Simulation summary

ZrO2 in the tetragonal P42/nmc phase with 12.5% yttrium and 6.25% molybdenum substitution on the cation sublattice, no applied stress, one SQS realization with cell contents Zr26Y4Mo2O64
functional: LDA
remark: the same calculation in r2SCAN+rVV10 missed its lab check
mean static dielectric constant at fixed strain: 32.5
smallest principal value of ε_r^S (static): 27.1
intermediate principal static κ at fixed strain: 31.6
highest principal component of the static clamped-strain permittivity: 38.8

tetragonal (P42/nmc) Hf0.5Zr0.5O2 with Cd on 3.12% of the cation sites and compensating vacancies on 1.56% of the O sites, stress-free, one quasi-random Zr16Hf15CdO63 cell
functional: LDA
remark: the same calculation in r2SCAN+rVV10 missed its lab check
mean static dielectric constant at fixed strain: 45.2
smallest principal value of ε_r^S (static): 20.4
intermediate principal static κ at fixed strain: 53.6
highest principal component of the static clamped-strain permittivity: 61.5

polar orthorhombic (Pca21) HfO2 with Mg on 6.25% of the cation sites and compensating vacancies on 3.12% of the O sites, (001) film at 0% biaxial strain, one quasi-random Hf30Mg2O62 cell
functional: r2SCAN+rVV10
remark: not checked against measurements
mean static dielectric constant at fixed strain: 20.7
out-of-plane static dielectric constant at fixed strain: 22.3
average high-frequency dielectric constant ε_∞: 4.59
ε_a at fixed strain (static, long axis): 18.3
ε_b at fixed strain (static): 21.5
static dielectric constant parallel to the polarization axis c at constant strain: 22.3

Ruddlesden-Popper phase Sr5Ti4O13, (001) film at -3% biaxial strain, space group Ccce, the ideal Ruddlesden-Popper cell's axes a ≤ b, single domain at 0 K and fixed strain
functional: LDA
remark: the same calculation in r2SCAN+rVV10 missed its lab check
average static dielectric constant: 69.2
static ε_r perpendicular to the film surface: 82.0
ε_a(0): 62.8
b-axis static dielectric constant: 62.8
static dielectric constant along c: 82.0

ZrO2 with the monoclinic P21/c structure and dual cation substitution by Ga (3.12%) and Nb (3.12%), no applied stress, one SQS realization with cell contents Zr30GaNbO64
functional: PBEsol
mean static dielectric constant at fixed strain: 21.1
smallest principal value of ε_r^S (static): 17.3
intermediate principal static κ at fixed strain: 22.0
highest principal component of the static clamped-strain permittivity: 24.0

gallium-doped ZrO2, monoclinic P21/c polymorph, 6.25% cation-site substitution, 1.56% of O sites vacant as compensation, in-plane cell vectors of the polar phase's (111) plane scaled by +3% biaxial strain, own orientation of lowest energy, one special quasi-random Zr30Ga2O63 cell
functional: r2SCAN
remark: not checked against measurements
mean static dielectric constant at fixed strain: 22.6
out-of-plane static dielectric constant (constant strain, long axis ~55° and twofold axis ~55° from the film normal, normal inside the obtuse angle): 21.8
average high-frequency dielectric constant ε_∞: 4.91
smallest principal value of ε_r^S (static): 19.1
intermediate principal static κ at fixed strain: 22.3
highest principal component of the static clamped-strain permittivity: 26.6

Hf0.5Zr0.5O2 with the monoclinic P21/c structure and dual cation substitution by Ga (6.25%) and Ta (6.25%), no applied stress, one SQS realization with cell contents Hf14Zr14Ga2Ta2O64
functional: LDA
mean static dielectric constant at fixed strain: 19.2
smallest principal value of ε_r^S (static): 15.8
intermediate principal static κ at fixed strain: 20.0
highest principal component of the static clamped-strain permittivity: 21.7

vacancy-compensated Ca-doped Pca2₁ Hf0.5Zr0.5O2, Ca on 3.12% of cation sites and vacancies on 1.56% of O sites, (001) film, 0% biaxial strain, one Zr16Hf15CaO63 SQS
functional: r2SCAN+rVV10
remark: not checked against measurements
mean static dielectric constant at fixed strain: 23.0
out-of-plane static dielectric constant at fixed strain: 24.7
average high-frequency dielectric constant ε_∞: 4.83
ε_a at fixed strain (static, long axis): 20.0
ε_b at fixed strain (static): 24.2
static dielectric constant parallel to the polarization axis c at constant strain: 24.7

GdScO3 perovskite, single-domain P21/m film, (001) orientation, biaxial strain of -2%, a ≤ b in pseudocubic notation, fixed cell at 0 K
functional: PBEsol
remark: not checked against measurements
average static dielectric constant: 26.0
static ε_r perpendicular to the film surface: 28.6
ε_a(0): 21.1
b-axis static dielectric constant: 28.3
static dielectric constant along c: 28.5

monoclinic (P21/c) HfO2 with Ti on 12.5% of the cation sites, stress-free, one quasi-random Hf28Ti4O64 cell
functional: HSE06
mean static dielectric constant at fixed strain: 19.6
smallest principal value of ε_r^S (static): 15.5
intermediate principal static κ at fixed strain: 20.5
highest principal component of the static clamped-strain permittivity: 22.8

tetragonal (P42/nmc) HfO2 with Sn on 6.25% of the cation sites, clamped to the polar phase's (001) plane at -2% biaxial strain, in its own lowest orientation, one quasi-random Hf30Sn2O64 cell
functional: PBEsol
remark: the same calculation in r2SCAN+rVV10 missed its lab check; the tetragonal cell is distorted, and is tetragonal only on average
mean static dielectric constant at fixed strain: 31.3
static ε_zz at fixed strain (z along both the film normal and the fourfold axis): 18.0
smallest principal value of ε_r^S (static): 18.0
intermediate principal static κ at fixed strain: 33.6
highest principal component of the static clamped-strain permittivity: 42.4

tetragonal (P42/nmc) Hf0.75Zr0.25O2 with La on 12.5% of the cation sites and compensating vacancies on 3.12% of the O sites, stress-free, one quasi-random Hf21Zr7La4O62 cell
functional: HSE06
remark: the same calculation in r2SCAN+rVV10 missed its lab check; the tetragonal cell is distorted, and is tetragonal only on average; nearer to cubic than to tetragonal
mean static dielectric constant at fixed strain: 32.3
smallest principal value of ε_r^S (static): 27.8
intermediate principal static κ at fixed strain: 28.3
highest principal component of the static clamped-strain permittivity: 40.8